{"formula": "CuF₆KSc", "sg": "C2, #5", "xc": "r²SCAN shifted to the HSE06 gap", "long-wavelength refractive index": 1.40, "optical permittivity ε_opt": 1.95, "index of refraction n for 589 nm light": 1.40, "Δn (long-wavelength limit)": 0.041, "birefringence (λ = 589 nm)": 0.043, "Abbe's number": 94}
{"formula": "Ru₄Sc₃Ti", "sg": "R3̄m, #166", "xc": "r²SCAN", "product of resistivity and electron mean free path along the least favourable axis [×10⁻¹⁶ Ω m²]": 8.31}